Calculated properties

Compound, Space group, System, Method, Remark, Base-10 logarithm of the number of vacancies per host atom needed to bind half of the sulfur atoms at 100 °C, Base-10 logarithm of the number of vacancies per host atom needed to bind half of the sulfur atoms at 400 °C, Base-10 logarithm of the number of vacancies per host atom needed to bind half of the sulfur atoms at 800 °C
Ti2N, P42/mnm, S trapped at a vacancy of Ti, PBEsol on rescaled r2SCAN geometries, "not checked against measurements; the lowest interstitial has a host atom off its site, which may take a high barrier to reach; in the undisturbed crystal it would dissolve less, bind to vacancies more strongly and perhaps move faster", -19.6, -10.9, -6.9
NZr, Fm-3m, S trapped at a vacancy of N, RPBE on rescaled r2SCAN geometries, "not checked against measurements; the lowest interstitial has a host atom off its site, which may take a high barrier to reach; in the undisturbed crystal it would dissolve less, bind to vacancies much more strongly and perhaps move faster; the small cell strains the interstitial, raising its energy", -73.0, -40.0, -24.7
TaC, Fm-3m, S trapped at a vacancy of Ta, RPBE on rescaled r2SCAN geometries, "not checked against measurements; the small cell strains the interstitial, raising its energy", -58.4, -32.6, -20.7